Within RPBE on r2SCAN geometries, Zr vacancy diffusion in hexagonal Zr [P6₃/mmc] (host-atom diffusion) is found to have an activation energy for diffusion including vacancy formation, thermal equilibrium vacancies of 2.66 eV.
Zr diffusion via vacancies in tetragonal CuAl₂ [I4/mcm] (Al-substitutional, in a pair with V_Al, rich limits at Δμ_i = 0 or zero vacancy formation energy, whichever is reached first, without other compounds) was studied in RPBE on r2SCAN geometries (remark: the same calculation in r2SCAN missed its lab check; an upper bound; diffusion in real samples may be far faster), where its activation energy of diffusion with equilibrium vacancies, Cu-rich equals 1.77 eV and its activation energy of diffusion with equilibrium vacancies, Al-rich equals 2.00 eV.
Within optB86b-vdW on r2SCAN geometries, Na migration by the vacancy mechanism in NiAl [Pm-3m] (on Al's site, paired with a vacancy of Al, rich limits set by the pure elements or spontaneous vacancies, ignoring other compounds) (remark: the same calculation in r2SCAN missed its lab check; an upper bound; diffusion in real samples may be far faster) is found to have an activation energy of diffusion with equilibrium vacancies, Ni-rich of 2.55 eV and an activation energy of diffusion with equilibrium vacancies, Al-rich of 3.61 eV.
Within optB86b-vdW on r2SCAN geometries, Ru diffusion via vacancies in trigonal Ta₂N [P3̄1m] (Ta-substitutional, in a pair with V_Ta, rich limits at Δμ_i = 0 or zero vacancy formation energy, whichever is reached first, without other compounds) (remark: the same calculation in r2SCAN missed its lab check; diffusion in real samples may be far faster) is found to have an activation energy of diffusion with equilibrium vacancies, Ta-rich of 5.42 eV and an activation energy of diffusion with equilibrium vacancies, N-rich of 3.87 eV.